Simulation summary

Q: What does DFT (r2SCAN) give for VFeSn (Cm)?
A: The density is 8.05 g/cm³, the cohesive energy is 4.04 eV/atom and the states at Fermi level is 0.488 per eV per atom.

Q: What does DFT (r2SCAN) give for In3SnGeBiAs2 (R3m)?
A: The shear modulus is 24 GPa and the Young's modulus is 63 GPa.